Simulation summary

formula; space group; case; method; remark; result
SrAuCd; Pnma; r2SCAN structure, axes b < a < c; r²SCAN; -; mean Fermi velocity 6.17 ×10⁵ m/s
the reaction AlBrCl* → AlCl* + Br* on Al/Sc-terminated Al3Sc(111); -; -; harmonic transition-state theory on rev-vdW-DF2; this method missed its lab check on barriers; "log10 of the forward rate constant in s⁻¹ (200 °C) 11.3; log10 of the forward rate constant in s⁻¹ (300 °C) 11.5; log10 of the forward rate constant in s⁻¹ (400 °C) 11.7; log10 of the backward rate constant in s⁻¹ (300 °C, per site at unit coverages) 10.1"
gas-phase reaction Ru(C2H5)Cp(CO)2 + Si(OH)(CH3)(OSiH3)2 → Ru(OSi(CH3)(OSiH3)2)Cp(CO)2 + C2H6; -; "second reactant: a molecular model of a silanol beside a methyl; surface modeled: a low-k organosilicate"; ωB97M-V//ωB97X-D3(BJ); -; "Eckart tunneling factor at the highest transition state (100 °C) 2.4; Eckart tunneling factor at the highest transition state (200 °C) 1.7; Eckart tunneling factor at the highest transition state (300 °C) 1.4; Eckart tunneling factor at the highest transition state (400 °C) 1.3"
antipolar orthorhombic (Pbca) ZrO2 with Y on 6.25% of the cation sites and compensating vacancies on 1.56% of the O sites; -; stress-free, one quasi-random Zr30Y2O63 cell; LDA; not checked against measurements; energy relative to the polar Pca21 phase -8.3 meV per formula unit
gaseous Ir(OH)2⁺; -; cation of: dihydroxoiridium; ωB97M-V//ωB97X-D3(BJ); -; ground-state spin multiplicity 1
tmeda adsorbed on Ni/Si-terminated NiSi(111); -; tmeda: tetramethylethylenediamine; rev-vdW-DF2; this method missed its lab check on binding energies; "harmonic free energy of adsorption at 10 Pa (200 °C) -0.16 eV; harmonic free energy of adsorption at 10 Pa (300 °C) 0.15 eV; harmonic free energy of adsorption at 10 Pa (400 °C) 0.45 eV"
adatom of rhodium on the B20 RhSi(111) surface whose outermost layer is silicon; -; ideal cut, lowest-energy termination; r²SCAN; "this method missed its lab check on pure metals' adatoms; uses lower magnetic states in which it wasn't relaxed; this ideal face wouldn't be stable in equilibrium"; migration barrier 2.00 eV
HCN(ads) → CN(ads) + H(ads) on Si-terminated NiSi2(111); -; -; rev-vdW-DF2; not checked against measurements; reaction energy (each species adsorbed separately) -0.07 eV
Ru; P6_3/mmc; migration of a substitutional Hf impurity atom into a neighboring V_Ru, 2.64 Å jump with fractional vector 0.33, 0.67, 0.5; r2SCAN + a wind-force scattering model; "this method missed its lab check; its sign is often wrong in transition metals"; "electron-wind coefficient K, the wind's effective charge times the resistivity (negative if pushed along the electron flow) (current along the jump) 85 μΩ cm; electron-wind coefficient K, the wind's effective charge times the resistivity (negative if pushed along the electron flow) (current along c) 76 μΩ cm; electron-wind coefficient K, the wind's effective charge times the resistivity (negative if pushed along the electron flow) (current across c) 100 μΩ cm"
perovskite-phase SrTiO3 with Ba occupying 1 of the Sr sites in 4 formula units; -; (001) film clamped to the lattice of SrVO3, space group Cmm2; PBEsol; "not checked against measurements; for one orientation of the dopants"; "lowest zone-center optical phonon (20-atom cell, no LO-TO splitting) 71 cm-1; highest zone-center optical phonon (20-atom cell, no LO-TO splitting) 844 cm-1"
amorphous SiO2 with 4.1 OH per nm²; -; "reaction O-H* + Hf(MeCp)2Me2 → O-Hf(MeCp)2Me* + CH4 (Hf(MeCp)2Me2 = dimethylbis(methylcyclopentadienyl)hafnium) at a full inhibitor layer of bis(dimethylamino)dimethylsilane (bound by SiMe2(NMe2)2 + H* → SiC4H12N* + C2H7N; 2.1 per nm²), less one molecule per cell,, 1.45 nm² cell"; r2SCAN+rVV10; "one patch of a glass that a learned potential made; the reference layer relaxed to a lower form; the slab has a lower form"; "reacting H-C distance at the transition state 1.50 Å; reacting Hf-O distance at the transition state 2.58 Å; reacting O-H distance at the transition state 1.10 Å; reacting Hf-C distance at the transition state 2.45 Å"
Ge; -; substitutional sulfur (S_Ge), at the measured lattice, charge 0, atom: Ge with 1 S at 2.38 Å and 3 Ge at 2.45 to 2.47 Å, 2.4 Å from the defect; r²SCAN; -; "Bader charge of Ge (ground state) 0.26 e; change in the Bader charge of Ge (from the perfect crystal) 0.26 e"
gaseous SiH2(NHMe2)⁺; -; doublet, cation of: (dimethylamine)dihydridosilicon; ωB97X-D3(BJ); -; "Hirshfeld charge on the Si atom 0.44 e; Hirshfeld charge on each lone H on the central Si -0.03 e; Hirshfeld charge on the dimethylamine ligand 0.61 e; Hirshfeld spin population on the Si atom 0.80; Hirshfeld spin population on each lone H on the central Si 0.06; Hirshfeld spin population on the dimethylamine ligand 0.09"
the aqueous cleavage of the In-P bond of In(OH)2(H2O)-PH2 (a cluster model of InP) by HF2⁻; -; 3 further explicit waters, etchant at 1 mol/L, a path on which the metal first binds the new group; ωB97M-V/SMD//B3LYP-D4; "this method missed its lab check; the metal has fewer neighbors than in many solids, so may react far more easily than its film; the metal may hold too few waters; ωB97M-V's barriers on metals are below measured ones"; "gas-phase electronic part of the Gibbs energy barrier at 25 °C 146.8 kJ/mol; continuum solvation part of the Gibbs energy barrier at 25 °C -55.2 kJ/mol; zero-point part of the Gibbs energy barrier at 25 °C -14.3 kJ/mol; thermal enthalpy part of the Gibbs energy barrier at 25 °C -1.3 kJ/mol; entropic (-TΔS) part of the Gibbs energy barrier at 25 °C 3.3 kJ/mol"
Si; -; pair made of a silicon vacancy and a lithium interstitial defect (V_Si–Li_i), net spin 3 μB at charge 0 and 2 μB at charge -1; HISS; the spin is unsure; "mass-weighted displacement ΔQ between the charge states (0/-1) 1.96 amu^½ Å; largest displacement of an atom between the charge states (0/-1) 0.20 Å"
aqueous [Co(SO4)(H2O)5]; -; "octahedral, quartet, ligand bound by 1 sulfuryl O; ligand, in any protonation state: sulfate"; ωB97M-V/SMD//B3LYP-D4 with 12 explicit outer waters; -; total intrinsic atomic orbital charge on the outer waters 0.03 e